Computed values

The reaction C2H5O* + H2 → C2H6O + H* at a full inhibitor layer of iodoethane (bound by EtI + H* → C2H5* + HI; 4.5 per nm²) on amorphous Al2O3 with 7.2 OH per nm² (1.11 nm² cell) was studied in r2SCAN+rVV10 (remark: this method missed its lab check on layers' densities and losses; one patch of a glass that a learned potential made; the slab has a lower form), where its reaction energy (from the separated reactants to the adsorbed products) equals 1.49 eV, its reaction energy (from the separated reactants to the separated products) equals 2.14 eV and its desorption energy of the gaseous product equals 0.65 eV.

Within HSE06-D3(BJ)//r2SCAN+rVV10, the reaction Si-H* + Hacac → Si-acac* + H2 (Hacac = acetylacetone (enol)) on H-passivated Si(100)-2×1 with each dimer atom bonded to one H (A = 1.18 nm² per cell) (remark: not checked against measurements) is found to have a reaction energy (from the separated reactants to the adsorbed products) of -0.38 eV, a reaction energy (from the separated reactants to the separated products) of -0.29 eV and a desorption energy of the gaseous product of 0.09 eV.

Within optB88-vdW//r2SCAN+rVV10, the reaction C3H9OSi* + H* → C3H10OSi at a full inhibitor layer of (dimethylamino)trimethylsilane (bound by SiMe3(NMe2) + H* → SiC3H9* + C2H7N; 2.8 per nm²) on Cu2O(100) with 5.6 bridging OH per nm² (a model of copper's native oxide) (1.43 nm² cell) (remark: r2SCAN+rVV10 missed its lab check on layers' densities and losses) is found to have a reaction energy (to the adsorbed products) of 1.91 eV, a reaction energy (to the separated products) of 3.08 eV and a desorption energy of the gaseous product of 1.17 eV.

The etch step *RuO + *Cl → RuOCl(g) (the Ru is an adatom, and takes Cl from the terrace) on Ru(0001) with 4.0 Cl/nm² on the terrace (surface area of 1.01 nm² per cell) was studied in rev-vdW-DF2//r2SCAN+rVV10 (remark: not checked against measurements; a structure isn't fully relaxed), where its reaction energy (to the adsorbed product in its lowest form found) equals -0.45 eV.